Computed values

- ordered Cd0.5Hg0.5Te (space group R3m, No. 160), lithium dopant on a mercury site, 1 in 7: PBEsol (remark: doubtful: it includes the strain energy of another functional's geometry) ΔE_sub -0.7 eV
- Ni-Cu compound Ni2Cu5 (space group C2/m, No. 12): r²SCAN average volume per atom 11 Å^3/atom
- PbSi3Ge4 (space group P-4m2), neutral Ge vacancy (next to 4 Si), 32-atom cell, from the pure elements: revPBE (remark: doubtful: it includes the strain energy of another functional's geometry) E_f -0.4 eV
- ordered Mg0.5Cd0.5Te (space group P3m1, No. 156): r²SCAN lattice parameter along the a axis 4.604 Å, lattice parameter c 22.56 Å
- gallium scandium aluminum nitride GaScAl2N4 (space group Pm, No. 6): PBE E_f -1.2 eV atom⁻¹
- indium gallium nitride In5Ga2N7 (space group R3m, No. 160): PET-MAD-S 1.6+D3(BJ) (machine-learned potential) bulk elastic modulus 151 GPa
- KSn2AsBr2 (space group P-6m2), (11-20) surface, 6.3 Å film: SCAN (remark: doubtful: it includes the strain energy of another functional's geometry) surface energy per unit area 0.3 J/m^2
- α-rhodium sesquioxide, (0001) surface plane, 9.4 Å film: HSE06 calculated minimum direct energy gap 1.942 eV; vs lab value: bulk Rh2O3 (III, Pbca): band gap 1.2 eV
- ordered Ta0.5Nb0.5N (space group P-6m2, No. 187), (11-20) surface plane, 7.3 Å film: r²SCAN work function 4.4 eV
- copper tin oxide CuSnO2 (space group P4mm, No. 99), indium dopant on a copper site, 1 in 8: PBE+D3(BJ) ΔE_sub -2.1 eV
- zirconium cobalt bismuth antimonide Zr4Co4BiSb3 (space group P-43m, No. 215): PBEsol hole conductivity effective mass (directional harmonic mean) 1.336 m_e, alloy formation enthalpy from the F-43m parent compounds ZrCoBi and ZrCoSb 2.544 meV atom⁻¹
- zinc-blende GaSb (space group F-43m): r²SCAN bulk elastic modulus 50 GPa; vs lab value: bulk modulus 57.92 GPa
- Hf6Se10TeS, nanosheet: r²SCAN (remark: doubtful: it includes the strain energy of another functional's geometry) mixing energy relative to isostructural Hf3Se5Te and Hf3Se5S sheets -0.575 meV atom⁻¹
- zinc-blende aluminum arsenide (space group F-43m, No. 216), (1 1 0) surface plane, 14.2 Å film: PW91 valence band maximum below the vacuum level 5.4 eV; vs lab value: AlAs (F-43m): ionisation energy 6 eV
- alpha-germanium monosulfide: rev-vdW-DF2 E_f -0.4 eV atom⁻¹; vs lab value: formation enthalpy -69 kJ/mol (orthorhombic)
- calcium platinum oxide CaPt3O4 (space group Pm-3n, No. 223), neutral missing calcium atom, 32-atom cell, from the pure elements: MACE-MPA-0 (machine-learned potential) E_f 5.0 eV